Simulation summary

With DFT-r2SCAN, we obtain for a (103)-oriented surface of tetragonal YOF (space group P4/nmm) a surface energy of 1.04 J/m².

Calculations on a (311)-oriented surface of Ca2Ru2O7 (space group Fd-3m) with DFT-r2SCAN (remark: may be polar) yield a surface energy of 1.49 J/m².

With r²SCAN+rVV10, we obtain for a (100)-oriented surface of BaCaSn (space group Pnma) a surface energy of 0.67 J/m².

With DFT-r2SCAN, we obtain for a (111)-oriented surface of tetragonal Fe2B a surface energy of 2.84 J/m².

With DFT-r2SCAN, we obtain for a (001)-oriented surface of Cu2ZnSiSe2S2 (space group C2) (remark: may be polar) a surface energy of 0.56 J/m².

With DFT-r2SCAN, we obtain for a (011)-oriented surface of Sc2Ni2Zn (space group Immm) (no spin) a surface energy of 1.65 J/m².

Calculations on the (331) surface of Sc2RuIr (space group Fm-3m) with DFT-r2SCAN yield a surface energy of 2.34 J/m².

Calculations on a (0001)-oriented surface of Ta5Ge3B (space group P63/mcm) with DFT-r2SCAN yield a surface energy of 2.16 J/m².

Calculations on the (100) surface of LaRhGa4 (space group Cmcm) with DFT-r2SCAN yield a surface energy of 1.16 J/m².

Calculations on the (001) surface of Tl3AgTe2 (space group P21/c) with r²SCAN+rVV10 yield a surface energy of 0.39 J/m².

With DFT-r2SCAN, we obtain for a (10-14)-oriented surface of Ti3O2 (space group R-3c) a surface energy of 2.12 J/m².

Calculations on a (001)-oriented surface of As2S5 (space group Pccn) with DFT-r2SCAN yield a surface energy of 0.01 J/m².

With r²SCAN+U+rVV10, we obtain for a (01-11)-oriented surface of Hg3TiS2F6 (space group P-3m1) (remark: perhaps lowered by a distortion) a surface energy of 0.53 J/m².

Calculations on a (001)-oriented surface of Fe3Co7 (space group P4/mmm) with DFT-r2SCAN yield a surface energy of 2.72 J/m².

With DFT-r2SCAN, we obtain for the (0001) surface of Pd2InSe3 (space group P-3m1) a surface energy of 0.26 J/m².

With DFT-r2SCAN, we obtain for a (131)-oriented surface of Zr4SiC2 (space group Cmcm) a surface energy of 2.00 J/m².

Calculations on a (21-31)-oriented surface of CaCu5-type YCu5 with DFT-r2SCAN yield a surface energy of 1.59 J/m².

With r²SCAN+rVV10, we obtain for a (22-1)-oriented surface of PaVO5 (space group C2/c) (remark: perhaps lowered by a distortion) a surface energy of 0.89 J/m².

With DFT-r2SCAN, we obtain for a (131)-oriented surface of La3CS2 (space group C2/m) a surface energy of 0.64 J/m².

Calculations on a (10-10)-oriented surface of AgAlS2 (space group P3m1) with r²SCAN+rVV10 (remark: may be polar) yield a surface energy of 0.66 J/m².

Calculations on a (110)-oriented surface of FeAl3Si2 (space group I4cm) (no spin) with DFT-r2SCAN yield a surface energy of 1.29 J/m².

With DFT-r2SCAN, we obtain for a (211)-oriented surface of CsVTeO6 (space group Imma) (remark: may be polar) a surface energy of 0.71 J/m².

Calculations on a (21-34)-oriented surface of Y3IrO6 (space group R-3) with DFT-r2SCAN yield a surface energy of 1.42 J/m².

Calculations on the (101) surface of PrCrSe3 (space group Pnma) with r²SCAN+rVV10 yield a surface energy of 0.82 J/m².